DFT results

Crystal; System; Theory; Distance from the V atom to its nearest neighbour, Ge (charge -1) [Å]; Displacement of the V atom from the lattice site (charge -1) [Å]
Ge-I; substitutional vanadium dopant; r²SCAN; 2.44; 0.12